Calculated properties

Compound	Space group	Functional	Average volume per atom [Å³ per atom]
MgCdAlSi₂N₅	P2₁	HSE06	11.0
LiAlC	R-3m	r2SCAN+rVV10	10.2
SrCu₁₁Cd₆AlGe₅Te₂₄	P1	r²SCAN	29.6
Rb2Sr3Si4Te4O24	R-3	r2SCAN+rVV10	13.2